Calculated properties

Pca2_1 HfO2:(Al,Si) with 6.25% Al and 3.12% Si on the cation sublattice and 1.56% charge-compensating V_O on the O sublattice, fully relaxed, one Hf29Al2SiO63 special quasirandom structure (SQS), single-domain, x_1 along the long axis and x_3 along P, with P referenced to fluorite / LDA (remark: not checked against measurements) / C11: 348 GPa / C22: 404 GPa / C33: 421 GPa / C23: 147 GPa / C13: 120 GPa / C12: 140 GPa
(2×1)-reconstructed Si(100) surface with each dimer atom capped by one H, Si atom (in SiH3; bonded to 3 H, and to Si of the surface) of the adsorbed product of the step Si-H* + SiH3(NiPr2) → Si-SiH3* + HNiPr2, adsorbate coverage of 0.85 per nm² / PBEsol ΔSCF on r²SCAN+rVV10 geometries (remark: not checked against measurements; the product may have lower forms) / Si 2p3/2 XPS chemical shift vs. the Si atom bonded to 3 H and N in the free SiH3(NiPr2) molecule: -1.59 eV
the gas-phase dissociative electron attachment e⁻ + PH2Ph → PH2⁻ + Ph / CCSD(T)//ωB97X-D3(BJ) (remark: not checked against measurements) / thermochemical threshold at 0 K: 2.29 eV
hydroxylated monoclinic ZrO2(-111), with 2.3 terminal OH, 2.3 bridging OH and 2.3 H2O per nm², reaction O-H* + SiMe3(NMe2) → O-SiMe3* + HNMe2 (first ligand exchange), 1.33 nm² cell / rev-vdW-DF2//r²SCAN+rVV10 (remark: r2SCAN+rVV10 missed its lab check on barriers) / ΔE‡ relative to the adsorbed reactants: 0.52 eV / transition-state energy relative to the separated reactants: -0.18 eV / ΔE‡_rev (adsorbed products → TS): 0.95 eV / overall barrier Eb (biggest climb from any state to a downstream state, up to and including desorption): 0.53 eV
the reaction Mo(N(CH3)2)2* + H* → Mo(N(CH3)2)* + HN(CH3)2* on Si-terminated tetragonal MoSi2(112) / rev-vdW-DF2 / Mo-N bond length in the transition state (breaking bond): 2.53 Å / N-H separation at the saddle point for the nascent bond: 1.37 Å / abs(ν_imag) at the TS, rigid slab: 1082 cm^-1 / net atomic Bader charges summed over the adsorbate in the transition state: -0.84 e / change in forward activation energy on including zero-point energy: -0.04 eV
an intermediate of the gas-phase reaction HfCpCl3 + HOSiH2OSiH2OH → Hf(OSiH2OSiH2OH)Cl3 + CpH, singlet, whose only reacting bonds are the old Hf-C and the old H-O and the new Hf-O and the new H-C; path: direct proton transfer from the second OH; second reactant: a molecular model of a pair of neighbouring silanols; surface modeled: silica / ωB97M-V//ωB97X-D3(BJ) (remark: not checked against measurements) / enthalpy relative to the separated reactants at 298 K: -81.3 kJ mol⁻¹
Ge:P (Fd-3m, 3.12 at.% substitutional, N_P = 1.4×10²¹ cm⁻³), periodic neutral impurities, r2SCAN lattice of the undoped host, spin-orbit coupling neglected, conduction band minimum taken at the L point / LAK on r²SCAN geometries (remark: not checked against measurements) / height of the zone-center valley above the bottom of the conduction band in the pure host: 0.032 eV / Γ-valley energy relative to the conduction band edge (doped minus undoped): -0.123 eV / energy separation of the Δ valley at 0.81 ΓX from the conduction band edge in the undoped material: 0.301 eV / shift in CB valley position relative to EC after doping, at 0.81 of the distance from the zone center to X: 0.036 eV
clean (0001) surface of ruthenium, reaction SiH3(NiPr2) → SiH2(NiPr2)* + H* (SiH3(NiPr2) = (diisopropylamino)silane) at a full inhibitor layer of (dimethylamino)trimethylsilane (bound by SiMe3(NMe2) → SiC5H14N* + ½ H2; 1.9 per nm²), less one molecule per cell,, A = 1.57 nm² per cell / optB88-vdW//r²SCAN+rVV10 (remark: not checked against measurements) / reaction energy with the products still adsorbed, referenced to the separated reactants: -3.47 eV
CH3NCH2* → CH3NCH* + H* on the Ni/Si-terminated NiSi(010) surface (lattice parameters b < a < c) / RPBE//rev-vdW-DF2 / forward barrier Ea,fwd, referenced to the adsorbed reactant: 0.96 eV / transition-state energy referenced to the vapor-phase reactant: -0.54 eV
the reaction SiHCl* → SiH* + Cl* on Si-terminated CoSi2(111) / optB88-vdW//rev-vdW-DF2 (remark: the same calculation in rev-vdW-DF2 missed its lab check; the barrier may be too low, as DFT didn't follow the whole path) / forward barrier Ea,fwd, referenced to the adsorbed reactant: 0.79 eV
a Ga dangling bond (backed by three N) near the interface of SiO2 on the polar faces of GaN, 0.7 Å into the GaN from interface 1, the Ga face, (0001), of GaN against SiO2, total charge 0, reaction: Ga-H + HF → Ga-F + H2 / HSE06 (remark: one path at one site in one model; the H2 is bound to the site; an end point may not be fully relaxed; not checked against measurements) / initial-state energy relative to the isolated neutral passivated site and gas-phase HF: -0.02 eV / energy of the separated products relative to the separated reactants: -0.45 eV
[Ga(C2H4NO2)(OH)(H2O)3]+ (solvent: water), octahedral, singlet, ligand bound by 1 amine N and 1 carboxyl O; ligand, in any protonation state: glycinate / ωB97M-V/SMD//B3LYP-D4 with no outer waters / highest occupied molecular orbital (HOMO) energy: -10.366 eV / LUMO energy (may be a diffuse state): 0.386 eV / implicit-solvent free energy of solvation: -396.1 kJ mol⁻¹ / μ (center-of-mass origin): 10.22 D
amorphous TiO2 surface of 4.1 OH/nm² carrying the O-MoO2Cl* product of the MoO2Cl2 step O-H* + MoO2Cl2 → O-MoO2Cl* + HCl, reaction MoO2Cl* + H2 → MoHO2* + HCl, A = 1.46 nm² per cell / r²SCAN+rVV10 (remark: not checked against measurements; one patch of a glass that a learned potential made; the precursor's own reaction is doubtful) / energy barrier with respect to the adsorbed state: 1.25 eV / transition-state energy relative to the separated reactants: 1.20 eV / reaction energy with the products still adsorbed, referenced to the separated reactants: 0.76 eV / ΔEr for non-interacting reactants going to non-interacting products: 1.20 eV / desorption energy of the gaseous by-product: 0.45 eV
*CH3C(N)CHO → *CH3C(CH)N + *O over Cu(111) / harmonic transition-state theory on RPBE//rev-vdW-DF2 / 200 °C forward rate constant, log10(k/s⁻¹): -11.2 / 300 °C forward rate constant, log10(k/s⁻¹): -7.0 / 400 °C forward rate constant, log10(k/s⁻¹): -4.1 / log10 of the backward rate constant in site⁻¹ s⁻¹ at 300 °C and unit coverages: 4.6
InMe3 adsorbed on Ge(100)-(2×1), with one H on each dimer atom, molecular adsorbate, areal density 0.78 nm⁻² / HSE06-D3//r²SCAN+rVV10 (remark: not checked against measurements; at best metastable, as a reacted form is lower in r2SCAN+rVV10) / energy of adsorption, negative when adsorption is favorable: -0.69 eV
amorphous phase of In-Ga-Zn-O with 1:1:4 cation stoichiometry, O atom (bonded to 1 In and 3 Zn; 3.00 Å from the defect) at an O vacancy (charge 0; the missing O was bonded to 4 Zn; nearest metals Zn at 1.5 Å, Zn at 1.8 Å, Zn at 1.9 Å, Zn at 2.8 Å and Zn at 3.3 Å) / LAK on r²SCAN geometries (remark: such values missed their lab check; a learned potential made the glass) / ¹⁷O NMR quadrupolar coupling parameter C_Q: 2.47 MHz
alpha-aluminum oxide in R-3c, P substitutional on Al, total magnetic moment 1 μB for q = -1 and 0 μB for q = -2 / HISS / offset ΔQ of the potential energy curve minima for charge states -1 and -2: 3.76 amu^½ Å / largest single-atom relaxation between charge states -1 and -2: 0.53 Å
dissociation of adsorbed Mo(NH)(CO)2 into adsorbed MoN(CO)2 and H on Mo/N-terminated β-Mo2N(001) / rev-vdW-DF2 (remark: this method missed its lab check) / forward barrier Ea,fwd, referenced to the adsorbed reactant: 0.94 eV
amorphous phase of In-Ga-Zn-O with 5:1:3 cation stoichiometry, In atom (bonded to 5 O; 3.58 Å from the defect) at interstitial H (charge -1; as H on metal; nearest metals In at 2.0 Å, In at 2.0 Å, Zn at 2.4 Å, Zn at 2.8 Å and In at 3.6 Å) / r2SCAN (remark: such values missed their lab check, which had only other elements; a learned potential made the glass; usually not the lowest form at this charge) / QCC C_Q for In-115: 230 MHz / EFG asymmetry parameter η: 0.41
bare Mo(110), Ru atom (bonded to 6 C, and to 4 Mo of the surface) of intact adsorbed Ru(EtCp)2, coverage 0.89 per nm² / r²SCAN on r²SCAN+rVV10 geometries (remark: partly dissociated, with a bond stretched by over 18%) / ground-state partial charge on Ru from Bader analysis: 0.10 e / Bader charge of Ru with the core hole (hole charge included): -0.19 e / Bader electron gain ΔN of the adsorbate in response to core ionization (overestimates the transferred charge): 1.02
cubic boron arsenide, H–H complex (H_i–H_i), charge 0, atom: As with 4 B at 2.03 to 2.07 Å, 2.4 Å from the defect / HSE06 ΔSCF on r²SCAN geometries (remark: such values missed their lab check) / change in arsenic 3d binding energy from its perfect-crystal value: -0.18 eV
4H-silicon carbide, Rh at an interstitial site, total magnetic moment 1 μB for q = 0 and 0 μB for q = -1 / HISS (remark: such values missed their lab check) / vertical optical emission energy, conduction band to defect, charge 0 before capture: 0.98 eV / vertical absorption energy for exciting an electron from the defect at charge -1 to the conduction band: 2.49 eV / vertical emission energy for radiative hole capture at charge state -1: 1.19 eV / vertical photoionization energy for hole emission from charge state 0: 2.70 eV
the gas-phase ligand exchange BCl3 + SiH4 → BHCl2 + SiH3Cl / transition-state theory with Eckart tunneling on r²SCAN-D4//ωB97X-D3(BJ) (remark: not checked against measurements) / log10(k∞/cm³ molecule⁻¹ s⁻¹) at 100 °C: -26.4 / log10(k∞/cm³ molecule⁻¹ s⁻¹) at 200 °C: -23.5 / log10(k∞/cm³ molecule⁻¹ s⁻¹) at 300 °C: -21.6 / log10(k∞/cm³ molecule⁻¹ s⁻¹) at 400 °C: -20.2
InGaZnO4 in P2/m, N on O's site next to a vacancy of Zn, Ga and Zn ordered in rows, charge -2, spin 1/2, on the O site with 2 Ga and 2 Zn at a mean 2.03 Å, about Cs symmetry, nucleus: Ga with 4 O at 1.89 to 2.05 Å and 1 N at 1.90 Å, 1.9 Å from the atom with the most spin, mean of 2 alike / HSE06 (remark: the isotropic part lacks core polarization) / Fermi contact term for ⁶⁹Ga: -138 MHz / axial hyperfine coupling constant b of ⁶⁹Ga (with A∥ = a + 2b): 1.89 MHz